First-principles data

- (101) surface of α-cristobalite SiO$_{2}$ with 4.9 Q³ silanols/nm², band of the skeletal bend at CH bonded to two C and Ir (mixed with the rock of CH2 bonded to two C; the highest in wavenumber of 4 such; one mode per cell) at the reacting site after the step O-H* + Ir(MeCp)(chd) → O-Ir(chd)* + MeCpH (chd = 1,3-cyclohexadiene), 1.6 nm² cell: r2SCAN+rVV10 (remark: such values missed their lab check in r2SCAN+rVV10; the product may have lower forms) harmonic vibrational frequency 1029 cm-1